With r²SCAN, we obtain for ordered Mg0.5Zn0.5O [#164] (under an applied pressure of 10 GPa) a volume of 9.0 Å³/atom.

Calculations on Sr3PbS4 [Pm-3m] with PET-OMAD-S (machine-learned potential) yield a shear modulus (Hill average) of 30.10 GPa, a Young's modulus (Hill average) of 75.69 GPa, a highest zone-centre vibration of the computed cell of 210.9 cm⁻¹, an energy of mixing from PbS and SrS in the Fm-3m structure of -10.40 meV/atom, a Poisson's ratio (Hill average) of 0.258 and a longitudinal speed of sound in a polycrystal of 4.427 km/s.

With HSE, we obtain for FeRu2In [#166] a theoretical band gap of 0.00 eV.

With GGA-PBEsol, we obtain for Mg5ZnTe6 [#157] a static dielectric constant of 8.4.

With B3PW91, we obtain for CsY2TlS4 [P-6m2] a theoretical band gap of 3.17 eV.

Calculations on Zn3V2O8 [P-1] with GGA-PBEsol yield a formation energy of -1.95 eV/atom.

Calculations on Rb2CdZrO4 [#82] (at the lattice parameters of K2CdZrO4) with LAK yield a theoretical band gap of 3.47 eV.

Calculations on CuSn2GaO4 [#12] (uniaxial [001] strain of +3%) with GGA-PBEsol yield a theoretical band gap of 0.87 eV.

Calculations on TaNi6In [#123] with HSE yield a theoretical band gap of 0.00 eV.

With PET-OMAD-S (machine-learned potential), we obtain for Mg3BN3 [P4/mmm] an elastic constant C44 of 37.94 GPa, a Poisson's ratio (Hill average) of 0.284, a longitudinal speed of sound in a polycrystal of 8.520 km/s, a transverse speed of sound in a polycrystal of 4.682 km/s and an elastic Debye temperature of 705.2 K.

Calculations on BaTeSeS [#25] with DFT-LDA yield a density of states within about 0.4 eV of the Fermi level of 0.226 states/eV per atom.

Calculations on ordered Zr3Mo0.5W1.5 [#38] with GGA-PBEsol yield an elastic Debye temperature of 207.9 K.

With LAK, we obtain for Al3NAs2 [#119] (under an applied pressure of 16 GPa) a volume of 15.9 Å³/atom.

Calculations on AlBN2 [#26] ((001) in-plane biaxial strain of +0.5%) with r2SCANh yield a theoretical smallest direct gap of 5.941 eV.

Calculations on nickel germanate [#227] with r2SCAN+rVV10 yield a volume of 9.8 Å³/atom.

With r2SCAN+D3(BJ), we obtain for AuAlSSe [#6] a density of 5.995 g/cm³, a mean distance to the nearest neighbour of 2.375 Å, a lattice constant a of 6.459 Å, a lattice constant b of 3.650 Å, a lattice constant c of 8.466 Å and a β of the conventional cell of 111.6 °.

With r²SCAN, we obtain for V2Pd2C [#166] a density of states within about 0.2 eV of the Fermi level of 0.975 states/eV per atom, a Drude plasma energy (mean over directions) of 4.725 eV, a Drude plasma energy (in the basal plane) of 5.478 eV, a Drude plasma energy (along c) of 2.641 eV, a resistivity times mean free path, ρλ (mean over directions) of 7.945 10⁻¹⁶ Ω m² and a resistivity times mean free path, ρλ (in the basal plane) of 6.215 10⁻¹⁶ Ω m².

With r²SCAN, we obtain for VNb2 [#164] a resistivity times mean free path, ρλ (along c) of 4.949 10⁻¹⁶ Ω m².

Calculations on LaYS2 [#160] with PET-OMat-S (machine-learned potential) yield a volume of 23.6 Å³/atom.

Calculations on TlMgYCl6 [#149] with r²SCAN yield a density of 3.219 g/cm³, a mean distance to the nearest neighbour of 2.611 Å, a lattice constant a of 6.731 Å, a lattice constant c of 6.972 Å and a mean distance from the Y site to its 6 nearest neighbours of 2.644 Å.

Calculations on nickel disilicide [#58] (at the lattice parameters of PtSi2) with HSE (remark: without LO-TO splitting) yield a highest zone-center phonon of 357 cm-1.

Calculations on TaIrGe [F-43m] (+0.8% biaxial strain in the (110) plane) with mTASK yield a theoretical smallest direct gap of 2.279 eV.

Calculations on Ba2LaBiO6 [#12] (uniaxial [010] strain of -1.5%) with HSE (remark: without LO-TO splitting) yield a highest zone-center phonon of 672 cm-1.

With GGA-PBEsol, we obtain for L12 Pt3Ni [#221] (remark: doubtful) a density of states within about 0.2 eV of the Fermi level of 1.586 states/eV per atom, a mean Fermi velocity of 2.945 10⁵ m/s and a spin polarisation near the Fermi level of -43.72 %.